First-principles data

formula & case & functional & shortest adsorbate–surface H–Cu distance (H of the adsorbate, Cu of the surface) [Å] & net Bader charge on the adsorbed molecule [e] \\
\hline
pristine Cu(111) & dicarbonyl(cyclopentadienyl)(ethyl)ruthenium adsorbed, surface cell area 0.88 nm² & r²SCAN+rVV10 & 2.03 & -0.05 \\